We ran r²SCAN on a sulfur atom occupying an oxygen lattice site in tetragonal aluminium monoxycarbide (space group I-42d) (1 in every 8 substituted) and found that its lattice constant a is 4.492 Å, its lattice constant c is 9.222 Å, its mean distance from the doped site to its 4 nearest neighbours is 2.217 Å and its change in volume per atom is 4.397 %.

When a neutral niobium monovacancy in tetragonal NbVFe2 (space group P4/mmm) (32-atom supercell, elemental reference states) is calculated with GGA-PBEsol (remark: doubtful: it relaxed to a cell whose proportions differ from the given one's by over 8%), the formation energy is 2.6 eV.

We ran r²SCAN on Y2Pt3AgGe4 (space group P-4m2) and found that its density of states within about 0.4 eV of the Fermi level is 0.388 states/eV per atom.

We ran SG4 on monoclinic Y2AuP2O (110) (space group C2/m) (film thickness 3.8 Å) and found that its electron affinity is 4.3 eV.